Calculated properties

TiSi, (010) film, about 8 Å thick, with Nb for the outermost Ti by r2SCAN+rVV10 -> WF 3.84 eV
YSeF [P21/m, monoclinic], Sb substituting for Se (SbSe) (site 4 of 4), 1 in 16 by r2SCAN+rVV10 -> energy of substitution 3.79 eV
SrCaMg4Pt2 [Pm, monoclinic] by PBEsol -> volume per atom 23.2 A^3/atom
beta-HfMo2O8 [C2/c] by HSE03 -> calculated electronic band gap 4.13 eV
Ag3NO3Se [R3c, rhombohedral], Mn substituting for Ag (MnAg), 1 in 12 by PBEsol+DMFT -> maximum long-time d-shell magnetic moment in the paramagnetic phase 4.805 Bohr magnetons, largest unscreened (instantaneous) d-shell local moment 4.825 Bohr magnetons
LaYGa2Al2 [P-3m1] by HSEsol -> average DOS within approximately ±0.4 eV of the Fermi level 0.425 states/eV per atom
CoFe [Pm-3m, cubic], Be substituting for Fe (BeFe), 1 in 16 by r2SCAN (remark: doubtful: it includes the strain energy of another functional's geometry) -> energy of substitution 0.04 eV
(100)-oriented Sc4GeS3 surface [I4/mmm, tetragonal], 13.1 Å film by PBEsol -> calculated electronic band gap 0.00 eV